DFT results

Calculations on Nb2NSe2 in P6_3mc with r2SCAN+rVV10 yield a density of 7.02 g/cm³, an energy above competing phases of 98 meV/atom, a cohesive energy of 5.82 eV/atom and a states at Fermi level of 0.62 per eV per atom. With DFT-r2SCAN, we obtain for Sc2WMo4 in I4/mmm a density of 8.76 g/cm³, an energy above competing phases of 32 meV/atom, a cohesive energy of 5.47 eV/atom and a states at Fermi level of 0.51 per eV per atom. Calculations on Rb4Nb9O16 in C2/m with DFT-r2SCAN yield a density of 5.81 g/cm³, an energy above competing phases of 31 meV/atom, a cohesive energy of 6.15 eV/atom and a states at Fermi level of 0.19 per eV per atom. With DFT-r2SCAN, we obtain for UO3 in Pm-3m a density of 6.69 g/cm³, an energy above competing phases of 15 meV/atom and a cohesive energy of 6.72 eV/atom. In experiments on it, the density is 6.67 g/cm³ (δ, X-ray). With DFT-r2SCAN, we obtain for MgLi4Ge2TeSe6 in Cc a density of 3.79 g/cm³, an energy above competing phases of 9 meV/atom and a cohesive energy of 3.33 eV/atom. Calculations on Ag6BiO8(CO3) in R3m with r2SCAN+rVV10 yield a density of 7.05 g/cm³, an energy above competing phases of 138 meV/atom, a cohesive energy of 3.61 eV/atom and a states at Fermi level of 0.45 per eV per atom. Calculations on Ti4MgC3N2 in C2/m with DFT-r2SCAN yield a density of 4.65 g/cm³, an energy above competing phases of 64 meV/atom, a cohesive energy of 6.45 eV/atom and a states at Fermi level of 0.09 per eV per atom. Calculations on YTlTeSe in P2_1/m with r2SCAN+rVV10 yield a density of 6.63 g/cm³, an energy above competing phases of -3 meV/atom and a cohesive energy of 4.39 eV/atom. With DFT-r2SCAN, we obtain for caesium hexafluoroarsenate in R-3m a density of 3.81 g/cm³, an energy above competing phases of -287 meV/atom and a cohesive energy of 3.77 eV/atom. With DFT-r2SCAN, we obtain for intermetallic Hf2Cu2Ga3 in Cmcm a density of 10.34 g/cm³, an energy above competing phases of 22 meV/atom, a cohesive energy of 4.58 eV/atom and a states at Fermi level of 0.22 per eV per atom. Calculations on cerium samarium nitride (CeSmN2) in R-3m with DFT-PBEsol yield a density of 8.47 g/cm³, an energy above competing phases of 9 meV/atom and a states at Fermi level of 0.81 per eV per atom. Calculations on SrCaSn6 in R-3m with DFT-r2SCAN yield a density of 6.05 g/cm³, an energy above competing phases of 70 meV/atom, a cohesive energy of 3.26 eV/atom and a states at Fermi level of 0.42 per eV per atom. With DFT-r2SCAN, we obtain for sodium barium zirconium nitride (Na6Ba3Zr26N39) in R3 a density of 5.32 g/cm³, an energy above competing phases of 41 meV/atom, a cohesive energy of 6.31 eV/atom and a states at Fermi level of 0.21 per eV per atom. Calculations on intermetallic Ti2FeCo in Fm-3m with DFT-r2SCAN yield a density of 6.60 g/cm³, an energy above competing phases of -1 meV/atom, a cohesive energy of 5.01 eV/atom and a states at Fermi level of 0.44 per eV per atom. With DFT-r2SCAN, we obtain for intermetallic TaWMo in I4mm a density of 15.58 g/cm³, an energy above competing phases of 7 meV/atom, a cohesive energy of 7.32 eV/atom and a states at Fermi level of 0.36 per eV per atom. Calculations on rubidium gallium telluride (RbGa3Te4) in Cm with r2SCAN+rVV10 yield a density of 4.89 g/cm³, an energy above competing phases of 42 meV/atom and a cohesive energy of 3.08 eV/atom. With r2SCAN+rVV10, we obtain for brannerite-type thorium titanate a density of 6.12 g/cm³, an energy above competing phases of 10 meV/atom and a cohesive energy of 7.36 eV/atom. Measurements on it find a density of 6.08 g/cm³ (synthetic, solid-state reaction at 1610 C, X-ray diffraction). Calculations on thorium tin oxide (Th3SnO7) in P4/nmm with DFT-r2SCAN yield a density of 9.10 g/cm³, an energy above competing phases of 23 meV/atom and a cohesive energy of 7.39 eV/atom. Calculations on actinium cobalt silicide (AcCo2Si2) in P2_1/c with DFT-r2SCAN yield a density of 7.64 g/cm³, an energy above competing phases of -65 meV/atom, a cohesive energy of 5.04 eV/atom and a states at Fermi level of 0.34 per eV per atom. Calculations on Zr12Si8SeS3 in P21/m with DFT-r2SCAN yield a density of 5.77 g/cm³, an energy above competing phases of 40 meV/atom, a cohesive energy of 6.08 eV/atom and a states at Fermi level of 0.33 per eV per atom. Calculations on Rb4Nb4SbO24B7 in P1 with DFT-r2SCAN yield a density of 3.76 g/cm³ and an energy above competing phases of 17 meV/atom. Calculations on KLi2NbS4 in I-42m with DFT-r2SCAN yield a density of 2.39 g/cm³, an energy above competing phases of 21 meV/atom and a cohesive energy of 4.14 eV/atom. With r2SCAN+rVV10, we obtain for ordered In0.5Al0.5S in P6_3mc a density of 3.59 g/cm³, an energy above competing phases of 180 meV/atom and a cohesive energy of 3.97 eV/atom. With DFT-r2SCAN, we obtain for Hg2Ta2O7 in C2/c a density of 10.12 g/cm³, an energy above competing phases of 27 meV/atom and a cohesive energy of 5.46 eV/atom. With DFT-r2SCAN, we obtain for strontium plutonium oxide (SrPu2O4) in Pnma a density of 9.74 g/cm³, an energy above competing phases of 27 meV/atom and a cohesive energy of 6.08 eV/atom. With DFT-r2SCAN, we obtain for VCuAgRbTe4 in Ama2 a density of 5.20 g/cm³, an energy above competing phases of 25 meV/atom and a cohesive energy of 3.17 eV/atom. With DFT-r2SCAN, we obtain for molybdenum gallium boride (Mo2GaB2) in I-4m2 a density of 8.49 g/cm³, an energy above competing phases of 42 meV/atom, a cohesive energy of 5.66 eV/atom and a states at Fermi level of 0.25 per eV per atom. With r2SCAN+rVV10, we obtain for potassium silver selenide (KAgSe) in P4/nmm a density of 4.93 g/cm³ and a cohesive energy of 3.06 eV/atom. As measured, it has a density of 4.84 g/cm³ (PbFCl type, X-ray density, X-ray diffraction). With DFT-r2SCAN, we obtain for lutetium orthoborate in Pnma a density of 6.76 g/cm³, an energy above competing phases of 32 meV/atom and a cohesive energy of 7.11 eV/atom. When LuBO3 (phase not stated) is measured, the density is 6.9 g/cm³. With DFT-r2SCAN, we obtain for NiCu4Be4Tl in P4/nmm a density of 7.78 g/cm³, a cohesive energy of 3.84 eV/atom and a states at Fermi level of 0.302 per eV per atom. Calculations on Ba2PbTiO6 in Fm-3m with DFT-r2SCAN yield a density of 7.35 g/cm³, an energy above competing phases of 5 meV/atom and a cohesive energy of 5.52 eV/atom. With DFT-r2SCAN, we obtain for calcium rhodium oxide (CaRhO3) in C2/m a density of 4.62 g/cm³, an energy above competing phases of 133 meV/atom, a cohesive energy of 4.99 eV/atom and a states at Fermi level of 0.34 per eV per atom.